Computed values

At the rev-vdW-DF2 level, the band of the Si-H stretch of SiH bonded to three C (4 modes per cell) at the reacting site before the step Si-H* + SiMe3(NMe2) → Si-SiMe3* + HNMe2 on (0001)-oriented SiC (4H polytype) with one hydrogen atom bonded to each uppermost silicon atom (cell covering 1.0 square nanometres) shows a harmonic wavenumber (intensity-weighted mean) of 2115 cm-1.
At the r2SCAN+rVV10 level, the band of the Si-O stretch of O bonded to Ga and Si (one mode per cell) at the reacting site after the step O-H* + GaMe3 → O-GaMe2* + CH4 on α-cristobalite SiO$_{2}$(101) with a single-silanol density of 4.9 nm⁻² (cell covering 1.6 square nanometres) (remark: such values missed their lab check in r2SCAN+rVV10; the product may have lower forms) shows a harmonic wavenumber of 1026 cm-1 and a harmonic wavenumber with D in place of H of 1026 cm-1.
At the r2SCAN+rVV10 level, the band of the Ga-F stretch of F bonded to Ga (6 modes per cell) on GaN(10-10), with one F on each top Ga and one H on each top N (cell covering 1.0 square nanometres) shows a harmonic wavenumber (intensity-weighted mean) of 663 cm-1 and a harmonic wavenumber with D in place of H of 661 cm-1.
According to PBEsol at r2SCAN's lattice, the hafnium–magnesium complex (Hf$_{Si}$–Mg$_{Si}$) in β-trisilicon tetranitride (space group P6$_{3}$/m, #176) (charge 0, C1 symmetry, local vibrational mode: the highest of 4, mostly of atoms other than the defect's Mg) has a harmonic wavenumber of 1186 cm-1.
According to PBEsol, the band of the bend of GeH bonded to three Si (2 modes per cell) at the reacting site after the step H* + H* → H2(g) (with one atom from each of two neighbouring top atoms that aren't dimerised (SiH-H and GeH-H); each site atom also has an outer H) on H-covered Si(001)-2×1 (2.4 nm² cell) (remark: the product may have lower forms) has a harmonic wavenumber (intensity-weighted mean) of 542 cm-1.
At the PBEsol at r2SCAN's lattice level, C on O's site next to Ga on Al's site in α-Al2O3 (space group R-3c) (charge -2, C1 symmetry, local vibrational mode: the highest of 2) (remark: its lab check passed, but had no case like this; the structure may be metastable in r2SCAN) shows a harmonic wavenumber of 990 cm-1.
According to r2SCAN, Si on Hf's site next to interstitial H in monoclinic HfO2 (space group P21/c) (charge -1, C1 symmetry, local vibrational mode: the 4th highest of 6, a bend or wag of H across its bond to Si) (remark: its lab check passed, but had no case like this) has a harmonic wavenumber of 919 cm-1, a harmonic wavenumber (³⁰Si in place of ²⁸Si at the defect's Si) of 913 cm-1 and a harmonic wavenumber (¹⁸O in place of ¹⁶O at an O 1.63 Å from the defect's Si) of 916 cm-1.
At the RPBE at r2SCAN's lattice level, the nitrogen–hydrogen complex (N$_{Se}$–H$_{i}$) in zinc(II) selenide (charge 0, C3v symmetry, local vibrational mode: the 2nd highest of 4, a bend or wag of H across its bond to N, 2-fold degenerate) shows a harmonic wavenumber (64-site cell, one k-point) of 811 cm-1.
At the r2SCAN+rVV10 level, the band of the wag of SiH2 bonded to two Ge (2 modes per cell) at the reacting site before the step H* + H* → H2(g) (with both atoms from the first of two neighbouring top atoms that aren't dimerised (SiH-H and SiH-H); each site atom also has an outer H) on H-covered Ge(001)-2×1, with its top layer of Si (cell covering 2.6 square nanometres) shows a harmonic wavenumber (intensity-weighted mean) of 660 cm-1 and a harmonic wavenumber with D in place of H of 497 cm-1.
According to PBEsol at r2SCAN's lattice, the hydrogen–hydrogen complex (H$_{i}$–H$_{i}$) in ordered Hf$_{0.5}$Zr$_{0.5}$O$_{2}$ (space group Pc, #7) (polar orthorhombic phase, Hf and Zr in alternate (001) planes, charge 0, C1 symmetry, local vibrational mode: the 3rd highest of 4, mainly a rattling of the whole H2 molecule) has a harmonic wavenumber of 953 cm-1.